Ru(EtCp)2 adsorbed on bare monoclinic ZrO2(-111), non-dissociative adsorption, θ = 0.75 nm⁻² by RPBE-D3//r2SCAN+rVV10 (remark: not checked against measurements) -> adsorption energy (negative if bound) -1.05 eV
rock salt GaN with Ca on 4.17% of the cation sites and Zr on 4.17% of the cation sites, stress-free, one quasi-random Ga44Ca2Zr2N48 cell by r2SCAN+rVV10 -> effective coordination number of N 5.8, mean bond length of N 2.121 Å
SbHF⁺ + H dissociation channel of the isolated, rearranged SbH₂F⁺ ion by ωB97M-V//ωB97X-D3(BJ) (remark: not checked against measurements) -> dissociation energy at 0 K 2.06 eV
LiLaSn2 (Cmcm), r2SCAN structure, axes c < a < b by r2SCAN -> ballistic conductance per area (across the (001) plane) 0.277 ×10¹⁵ S/m², ballistic conductance per area (across the (100) plane) 0.283 ×10¹⁵ S/m², ballistic conductance per area (across the (010) plane) 0.120 ×10¹⁵ S/m², ballistic conductance per area (across the (110) plane) 0.278 ×10¹⁵ S/m², ballistic conductance per area (across the (101) plane) 0.259 ×10¹⁵ S/m², ballistic conductance per area (across the (011) plane) 0.273 ×10¹⁵ S/m²
layered hexagonal Al₀.₆₇Sc₀.₃₃N alloyed with Mg and Hf (8.33% and 8.33% of the cation sublattice, respectively), flat layers imposed, σ = 0, single SQS configuration, Al₂₄Sc₁₆Hf₄Mg₄N₄₈ by r2SCAN (remark: not checked against measurements) -> lattice constant a 3.493 Å, lattice constant c 4.361 Å
polar orthorhombic (Pca21) Hf0.5Zr0.5O2 with Ce on 6.25% of the cation sites, clamped to the polar phase's (001) plane at +1% biaxial strain, in its own lowest orientation, one quasi-random Hf15Zr15Ce2O64 cell by r2SCAN (remark: not checked against measurements) -> energy relative to the polar Pca21 film -4.6 meV per formula unit
bare amorphous HfO₂ surface, ligand transfer O* + COCl2 → O-COCl* + Cl*, which hands Cl to a top Hf atom (originally bonded to 5 O), 1.19 nm² supercell by HSE06-D3(BJ)//r2SCAN+rVV10 (remark: not checked against measurements; one patch of a glass that a learned potential made) -> adsorption energy before reaction (negative if bound) -1.10 eV, reaction energy (from the separated reactants to the product) -3.41 eV, reaction energy (from the separated reactants to the product, at the best site found) -3.97 eV
clean NiAl(110) slab, O atom (bonded to C, and to Al of the surface) of intact adsorbed EtCOOH, adsorbate coverage of 1.08 per nm² by r2SCAN ΔSCF on r2SCAN+rVV10 geometries (remark: its lab check passed, but had no case like this) -> core-level O 1s binding energy (from the Fermi level, calibrated to one measured line) 532.79 eV